Au₇Cu₅La (No. 44) | r²SCAN | DOS at the Fermi level: 0.30 per eV per atom
TiMoGaC (P63mc) | r²SCAN | EFG Vzz (Ti): 2.51 ×10²¹ V/m² | EFG asymmetry parameter η at the Ti site: 0.00 | modulus of the titanium nuclear quadrupole coupling e²Qq/h: 15.0 MHz | frequency of the uppermost Ti NQR line: 3.22 MHz | EFG Vzz (Mo): -0.62 ×10²¹ V/m² | EFG asymmetry parameter η at the Mo site: 0.00
Y2CoS (Cmcm) | r²SCAN | ρλ figure of merit along the worst transport axis: 212 ×10⁻¹⁶ Ω m²
Au₂NiTlO₆ (No. 15) | r2SCAN+U shifted to the HSE06 gap | calculated excess of the optical onset over the energy gap: 0.26 eV | photon energy at which the direct absorption coefficient reaches 10 μm⁻¹: 1.91 eV | absorption coefficient at 589 nm from direct transitions: 11 per μm | ideal solar cell efficiency for a 0.5 μm thick absorber with direct absorption only: 21.4 %
Au₄SrBa₄ (No. 12) | r²SCAN | mean Ba Bader volume: 38.6 Å^3 | mean Sr Bader volume: 21.6 Å^3 | mean Au Bader volume: 46.0 Å^3
MgSc2Te4 (Fd-3m) | r2SCAN+rVV10 | me*: 0.45 mₑ
ZnPdTi₄ (No. 123) | r²SCAN | plasma frequency: 3.59 eV | Fermi velocity vF (rms): 3.33 ×10⁵ m/s | λ × ρ0: 13.3 ×10⁻¹⁶ Ω m² | minimum plasma energy ħω_p: 2.78 eV | largest intraband plasma frequency: 3.93 eV | resistivity scaling figure of merit ρλ for the best axis: 11.2 ×10⁻¹⁶ Ω m²
Cu₂ScLa (No. 166) | r²SCAN | mean La Bader volume: 24.9 Å^3 | mean Sc Bader volume: 14.6 Å^3 | mean Cu Bader volume: 23.9 Å^3
Ni6Sn2P (P-62m) | r²SCAN | interband ε2 at 3 eV: 9.3 | interband ε2 at 5 eV: 11
CaBi4 (C2/c) | r2SCAN+rVV10 | calculated band gap: 0.00 eV
Y₁₃La₃O₂₄ (No. 1) | r²SCAN | B/G: 2.39 | compressional wave velocity: 6.49 km/s | transverse sound velocity: 3.36 km/s | mean acoustic wave velocity: 3.76 km/s | characteristic Debye temperature Θ: 449 K | minimum lattice thermal conductivity: 1.2 W/(m K)
K2Hg3Ge2S8 (Aea2) | r2SCAN+rVV10 | me*: 0.41 mₑ